O vacancy with extra NH, near the a-SiO2/a-InGaZnO4 interface, at a depth of 3.3 Å in amorphous InGaZnO4 from interface 1 | r2SCAN (remark: one site in one model; includes a wider rearrangement of the stack; a lower structure may be missing; the passivant doesn't stay bonded at the defect; an unsure charge correction; not checked against measurements) | binding energy (positive if bound) relative to a free NH radical, charge +2 before and after 1.85 eV | NH binding energy Eb (free-radical reference, EF at the a-InGaZnO4 VBM, positive = bound) 2.91 eV | binding energy EB w.r.t. an isolated NH radical (EF = (EC + EV)/2 in a-InGaZnO4, positive means bound) 1.85 eV
wurtzite GaN co-doped with Ca (25% of cation sites) and Hf (25% of cation sites), fully relaxed, single Ga24Ca12Hf12N48 SQS | PBEsol (remark: not checked against measurements) | a-axis length 3.447 Å | c lattice parameter 5.289 Å
clean monoclinic WO3(001), ordered monolayer of the sulfonic acid C10H5F17O3S (R-SO3H → RSO3* + H*, R = 1H,1H,2H,2H-perfluorodecyl, H* on a surface anion), molecular coverage 3.69 nm⁻², 2 per periodic cell | rev-vdW-DF2 (remark: protons moved, so the layer isn't quite the equation's product) | number of tail bonds in the gauche conformation 0 per cell | mean count of surface attachment bonds 1 per molecule | average adsorbate–substrate bond length d(O–W) 2.21 Å
F-43m GaAs with [Ge_Ga] = 1.4×10²¹ cm⁻³ (6.25% of Ga sites), neutral dopants in a periodic supercell, undoped r2SCAN lattice parameters, without SOC | LAK on r2SCAN geometries (remark: the same calculation in HSE06 missed its lab check; the sampled k-points may miss some valleys) | optical gap widening in a charged cell of the undoped host with as many extra electrons and a uniform positive background 0.743 eV | optical effective mass of the undoped host with the same number of electrons added in a jellium background 0.248 m_e | bare plasma energy of the jellium-doped host at the same electron density 2.76 eV
one Sn atom on a free-standing trigonal-prismatic (1H) TaS2 monolayer lacking one S atom in the upper face and the S atom directly beneath it | RPBE on rev-vdW-DF2 geometries (remark: the same calculation in r2SCAN+rVV10 missed its lab check) | E_sheet + E_free atom − E_sheet+atom at the most stable site 3.14 eV | transition-state energy relative to the isolated atom, for passage through the sheet -0.65 eV | lowest-energy-site energy with respect to an adatom on the pristine monolayer -0.03 eV | ΔETS for passing through the sheet (ref. adatom on pristine sheet) 2.46 eV
one calcium atom on free-standing monolayer 1H-WSe2 with one tungsten vacancy | HSE06+rVV10 on r2SCAN+rVV10 geometries (remark: not checked against measurements; a trap on the path costs more to leave; from below, a trap on the path costs more to leave; assumes that the spin changes freely; leaving the opening costs more) | through-sheet diffusion barrier from above, starting at the landing site 0.33 eV | penetration barrier from below, relative to the landing site 0.33 eV
bare Cu(111) versus methylated amorphous SiO2 (a model of SiOCH), with 2.8 Si-CH3 and 1.4 OH per nm², initial uptake of bis(ethylcyclopentadienyl)ruthenium after the inhibitor acetylacetone (enol) (100 Pa; a full layer wherever it stays), under 10 Pa of precursor | transition-state theory on r2SCAN+rVV10 (no better than guessing on published processes) (remark: this method missed its lab check on sticking probabilities; first steps on ideal surfaces, not a film's selectivity; one patch of a glass that a learned potential made; the limits are for a further step that takes 1 s or no time; the slab may have a lower form; this approach missed its lab check on selectivity; uptake on Cu(111) may be too high; uptake on SiOCH may be too high) | log10 uptake-rate ratio, Cu(111) over SiOCH, at 150 °C (lower bound) 3.9 | upper estimate of log10 of the uptake rate on Cu(111) relative to SiOCH at 150 °C 7.9
free-standing Hf0.5Zr0.5O2 slab (parent phase: polar orthorhombic Pca21, orientation: (001), cation layers: 6), polar axis c, Hf and Zr in alternate planes, with 2 × (O replaced by NH) on each face per 26 Å² cell, faces named by its polarization as cut | PBEsol on r2SCAN+rVV10 geometries (remark: not checked against measurements; the film left that phase as it relaxed, and what it became depends on the search; sensitive to the arrangement of H) | vacuum level (VL) offset of the +P face with respect to the −P face 0.00 eV
reaction Ti(Cp)* → Ti(cyclo[CCHCHCHCH])* + H* on Al-terminated Al3Ti(110) | optB88-vdW//rev-vdW-DF2 (remark: this method puts whole depositions too far uphill) | ΔrE for separately adsorbed species 0.63 eV
cubic GaAs [F-43m], recoiling As atom, E_PKA = 14.3 eV, one run, T = 0 K, 144 atoms, CN = 4 (Ga), initial velocity along [1 0.08 0.09], 55° off the PKA→bonded neighbor vector, impact parameter b = 1.5 Å to Ga 4.5 Å ahead | r2SCAN molecular dynamics | recoil atom kinetic energy after 6.74 fs 13.41 eV | recoil atom kinetic energy after 8.66 fs 12.88 eV | recoil atom kinetic energy after 12.61 fs 11.63 eV | recoil atom kinetic energy after 18.97 fs 9.62 eV | recoil atom kinetic energy after 28.45 fs 7.61 eV | recoil atom kinetic energy after 41.79 fs 5.99 eV
cubic AlN [F-43m], Tl on Al's site at the intrinsic stacking fault on (111), q = 0 | r2SCAN (VASP) (remark: not checked against measurements) | E_seg at the site nearest the fault plane, negative for binding 0.268 eV | segregation energy at the lowest-energy site near the fault (negative = bound) -0.003 eV | change in the fault energy per 1% of sites (of the Al sites, estimated for a dilute random solution) 6.8 mJ/m²
θ-Al2O3 [C2/m], aluminum vacancy adjacent to gallium replacing aluminum, lowest-energy state along the hop path | HSE06 (remark: a rival form or path lies close; not checked against measurements) | relaxation volume ΔV_rel of the -3 charge state, Fermi energy at the valence band edge 4.9 Å^3 | relaxation volume at charge -3, Fermi level at the bottom of the conduction band -16.9 Å^3
the gas-phase dissociative ionization e⁻ + BMe2F → BMeF + CH3⁺ + 2 e⁻ | ωB97M-V//ωB97X-D3(BJ) (remark: not checked against measurements) | thermodynamic energy threshold E_thr at 0 K 14.33 eV
Si(110) surface with its remaining dangling bonds terminated by H, reaction SiH3CH3(g) → SiH2CH3* + H* (dissociative adsorption; SiH2CH3 goes to the Ge atom and H to the Si atom) at two bonded surface atoms (bare Si and bare Ge), 1.25 nm² supercell | transition-state theory on r2SCAN+rVV10 (remark: this method missed its lab check on barriers) | decadic logarithm of the rate per available site in 1/s, from the gas phase over the barrier, at 1 Torr and 400 °C 1.4 | decadic logarithm of the rate per available site in 1/s, from the gas phase over the barrier, at 1 Torr and 600 °C 1.5 | decadic logarithm of the rate per available site in 1/s, from the gas phase over the barrier, at 1 Torr and 800 °C 1.6 | decadic logarithm of the rate per available site in 1/s, from the gas phase over the barrier, at 1 Torr and 1000 °C 1.7 | base-10 logarithm of the rate constant (s⁻¹) at 400 °C, with the adsorbed state as the initial state 9.0 | base-10 logarithm of the rate constant (s⁻¹) at 600 °C, with the adsorbed state as the initial state 9.8
Si(110) surface with its remaining dangling bonds terminated by H, reaction BCl3(g) → BCl2* + Cl* (dissociative adsorption) at two bonded surface atoms (bare Si and bare Si), 1.25 nm² supercell | transition-state theory on r2SCAN+rVV10 (remark: this method missed its lab check on barriers; a barrierless path may exist) | decadic logarithm of the rate per available site in 1/s, from the gas phase over the barrier, at 1 Torr and 400 °C 3.7 | decadic logarithm of the rate per available site in 1/s, from the gas phase over the barrier, at 1 Torr and 600 °C 3.4 | decadic logarithm of the rate per available site in 1/s, from the gas phase over the barrier, at 1 Torr and 800 °C 3.2 | decadic logarithm of the rate per available site in 1/s, from the gas phase over the barrier, at 1 Torr and 1000 °C 3.1 | base-10 logarithm of the rate constant (s⁻¹) at 400 °C, with the adsorbed state as the initial state 11.8 | base-10 logarithm of the rate constant (s⁻¹) at 600 °C, with the adsorbed state as the initial state 11.9
the gas-phase dissociative ionization e⁻ + Ta(SH)4 → Ta(SH)3 + SH⁺ + 2 e⁻ | PBE0-D3(BJ)//ωB97X-D3(BJ) (remark: not checked against measurements; a ground state's spin is unsure) | thermodynamic energy threshold E_thr at 0 K 14.20 eV
amorphous In-Zn oxide (In:Zn = 5:1), O atom (bonded to 1 In and 2 Zn; 2.85 Å from the defect) at interstitial H (charge -1; as H on metal; nearest metals In at 1.9 Å, In at 2.3 Å, Zn at 2.6 Å, Zn at 2.9 Å and In at 3.2 Å) | HSE06 on r2SCAN geometries (remark: such values missed their lab check; a learned potential made the glass; usually not the lowest form at this charge) | ¹⁷O quadrupole coupling constant (C_Q) 4.98 MHz
product complex for the gas-phase ligand-exchange reaction CuCl + AlI3 → CuI + AlClI2, singlet state | r2SCAN-D4//ωB97X-D3(BJ) (remark: not checked against measurements) | enthalpy at 298 K with respect to the infinitely separated reactants -235.5 kJ mol⁻¹
RuH2(PF3)2 adsorbed on the Al-terminated RuAl(100) surface | rev-vdW-DF2 (remark: some starts fell apart, so it may be short-lived) | d(Ru_ads–Al_surf), shortest 2.66 Å | minimum Ru-Ru bond length between adsorbate and surface 3.08 Å | d(H_ads–Al_surf), shortest 1.82 Å | Ru-P bond length of the adsorbed species 2.19 Å | length of the longest F-P bond within the adsorbed species 1.60 Å | Ru-H bond length of the adsorbed species 1.72 Å
aqueous Si-Si cleavage reaction between HF and the SiHF2-SiH3 cluster model of silicon, plus 3 explicit H2O, etchant conc. 1 M, proceeding associatively | ωB97M-V/C-PCM//B3LYP-D4 (remark: this method missed its lab check; the change with temperature is unreliable) | log10 of the Eyring rate constant per bond (s⁻¹) at 80 °C and 1 M etchant -1.4
trigonal Al3Pt2 [P-3m1], off-center C on Al's site, Al(2d) site | r2SCAN (remark: not checked against measurements) | formation energy above that of the most favorable C site, at the Pt-rich extreme where the formation energy of a native defect falls to zero 0.67 eV | formation energy above that of the most favorable C site, at the Al-rich extreme where the formation energy of a native defect falls to zero 4.10 eV | formation energy relative to the most stable C site, at the midpoint of the chemical potential range 1.94 eV
the reaction cyclo[C(CH2CH3)(O)CHCCHCH]* → cyclo[C(CH2CH3)(O)CCCHCH]* + H* on Rh(211) | r2SCAN+rVV10//rev-vdW-DF2 (remark: not checked against measurements; the slab's lower magnetic state isn't used) | ΔrE for separately adsorbed species -0.26 eV
ligand-loss step Ni(cyclo[CCHCHCHCH])(ad) → cyclo[CCHCHCHCH](ad) + Ni(ad) on the Al/Ni-terminated (110) facet of NiAl | RPBE//rev-vdW-DF2 (remark: no saddle was found on the path) | maximum energy along the proposed reaction path, relative to the adsorbed reactant 1.07 eV
three-coordinated Si defect (2 × N, 1 × O neighbors) near the interface of Si(001) with Si2N2O, 3.5 Å into the amorphous Si2N2O from interface 1, total charge 0, reaction: Si• + HF → Si-F + H | r2SCAN+rVV10 (remark: one path at one site in one model; the released atom ends up bonded, not free; an end point may not be fully relaxed; not checked against measurements) | initial-state energy relative to the isolated neutral dangling bond and gas-phase HF -0.29 eV | ΔETS vs. DB⁰ + HF(g) 0.62 eV | final-state energy, EFS, with the bare neutral dangling bond and HF in the gas phase as the energy zero -0.90 eV | total-energy change from separated reactants to separated products -0.83 eV